First-principles data

| Formula | System | Theory | Result |
|---|---|---|---|
| ligand-exchange intermediate for Al(CH3)2Cl(g) + AlH3(g) → AlH(CH3)Cl(g) + AlH2(CH3)(g) | singlet state, after bond formation but before bond cleavage | ωB97X-D3(BJ) | aluminum–carbon distance for the bond that the reaction cleaves 2.10 Å; bond order (Mayer) of the Al–C bond broken on going from reactants to products 0.62; aluminum–hydrogen distance for the bond that the reaction cleaves 1.72 Å; bond order (Mayer) of the Al–H bond broken on going from reactants to products 0.47; Al–H distance (bond formed in the reaction) 1.72 Å; Mayer bond order of the new Al–H bond made by the reaction 0.46 |
| intermediate of the gas-phase ligand exchange ScCp3 + Al(CH3)3 → Sc(CH3)Cp2 + Al(CH3)2Cp | singlet state, after bond formation but before bond cleavage | ωB97X-D3(BJ) | Al–C distance (bond formed in the reaction) 2.17 Å; Mayer bond order of the new Al–C bond made by the reaction 0.77 |